Computed values

Q: What does SCAN give for B1 TaC (remark: doubtful)?
A: The electronic density of states near the Fermi level (within about 0.4 eV) is 0.299 states/eV per atom.